{"formula": "Ti2MnTe6", "sg": "C2/m", "xc": "rVV10", "remark": "without LO-TO splitting", "top optical phonon [cm-1]": 241}
{"formula": "LaY2Ga6", "sg": "P-31m", "case": "Sn substituting for Ga, 1 in 18", "xc": "r2SCAN", "substitution energy [eV]": 0.36}
{"formula": "Fe5Si", "sg": "P-3m1", "case": "(10-10) face, film thickness 13.6 Å", "xc": "LDA", "work function [eV]": 4.22}
{"formula": "SnGe7Se8", "sg": "Pm", "case": "neutral Se vacancy (site 5 of 8), 32-atom cell, from the pure elements", "xc": "rVV10", "defect formation energy [eV]": 1.94}
{"formula": "ordered Mg0.4Cd0.6S", "sg": "Imm2", "case": "(100) face, film thickness 8.1 Å", "xc": "LDA", "remark": "doubtful: it includes the strain energy of another functional's geometry", "surface energy [J/m2]": 0.58}
{"formula": "V2Mo7", "sg": "P-3m1", "case": "neutral Mo-on-vanadium antisite defect (Mo_V), 36-site supercell, μ_Mo at the Mo-rich limit", "xc": "HSE06", "remark": "doubtful: it includes the strain energy of another functional's geometry", "defect formation energy [eV]": -0.17}
{"formula": "palladium tetrafluoride (PdF4)", "case": "Co substituting for Pd (Co_Pd) in a sheet, 1 in every 4 substituted", "xc": "MGGAC", "work function [eV]": 9.99}
{"formula": "NaLuPo2", "sg": "R-3m", "case": "(11-20) face, film thickness 6.6 Å", "xc": "HSE06", "mean distance to the nearest neighbour [Å]": 3.068, "distance between the film's outermost nuclei [Å]": 4.814, "shortest distance between two atoms [Å]": 2.958}
{"formula": "Ba2ScO4", "sg": "I4/mmm", "case": "(100) surface, 10.3 Å film", "xc": "r2SCAN", "mean distance to the nearest neighbour [Å]": 2.246, "distance between the film's outermost nuclei [Å]": 8.463, "shortest distance between two atoms [Å]": 1.993}
{"formula": "LaNiSb2", "sg": "P4/nmm", "case": "neutral interstitial Sb (Sb_i), periodic cell with 32 atoms", "xc": "HSE06", "density of states within about 0.4 eV of the Fermi level [states/eV per atom]": 0.348}
{"formula": "PdCoO2 delafossite", "case": "Be substituting for Co (Be_Co), 1 in every 7 substituted", "xc": "r2SCAN", "lattice constant a [Å]": 2.804, "lattice constant c [Å]": 17.66, "mean distance from the doped site to its 6 nearest neighbours [Å]": 1.828, "change in volume per atom [%]": -2.011}
{"formula": "K2AgVS4", "sg": "C2/c", "case": "neutral K-on-Ag antisite defect (K_Ag), periodic cell with 32 atoms", "xc": "HSE06", "calculated widest gap near the Fermi level [eV]": 2.231, "calculated gap between filled and empty levels [eV]": 2.231}
{"formula": "Ba3Sr5S8", "sg": "Amm2", "xc": "DSH", "calculated band gap [eV]": 3.52}
{"formula": "CrPd4", "sg": "I4/m", "case": "(110) face, film thickness 8.6 Å", "xc": "HISS", "remark": "not the ground state", "net moment [μB/atom]": 0.75}
{"formula": "NbIr", "sg": "Pmma", "case": "Zr substituting for Nb (Zr_Nb) (site 1 of 2), 1 in every 12 substituted", "xc": "MACE-MPA-0 (machine-learned potential)", "substitution energy [eV]": -0.31}
{"formula": "Cu3Ga3Se2Te4", "sg": "C2", "case": "Ni substituting for Cu (site 3 of 3), 8.33% Ni", "xc": "r2SCAN", "net spin moment of the cell [μB]": 1, "largest spin moment on one atom [μB]": 0.831}
{"formula": "AuCuSeS3", "sg": "P2_1/m", "case": "(001) face, film thickness 22.9 Å", "xc": "MS0", "electron affinity [eV]": 4.31}
{"formula": "Ca2Cr3O8", "sg": "C2/m", "xc": "r2SCAN", "density of states within about 0.4 eV of the Fermi level [states/eV per atom]": 0.331, "spin polarisation near the Fermi level [%]": 100, "largest spin moment on one atom [μB]": 1.951}
{"formula": "TaAg2", "sg": "P6/mmm", "xc": "LDA", "density of states within about 0.4 eV of the Fermi level [states/eV per atom]": 0.386}
{"formula": "EuRu2As2", "sg": "I4/mmm", "case": "(101) face, film thickness 11.6 Å", "xc": "HSE06", "net moment [μB/atom]": 1.53}
{"formula": "Pt2Si", "sg": "P31m", "case": "Ta substituting for Pt (11-fold site), 1 in 18", "xc": "HSE06", "density of states within about 0.4 eV of the Fermi level [states/eV per atom]": 0.216}
{"formula": "tiemannite (mercury selenide)", "case": "Ni substituting for Hg (Ni_Hg), 1 in every 16 substituted", "xc": "r2SCAN+rVV10", "substitution energy [eV]": 0.46}
{"formula": "BaZn2Sb2", "sg": "I4/mmm", "case": "Te substituting for Sb, 1 in 10", "xc": "SevenNet-0 (machine-learned potential)", "substitution energy [eV]": -0.57}
{"formula": "Ti2Si5C7", "sg": "R3m", "xc": "PBEsol", "bulk modulus [GPa]": 202}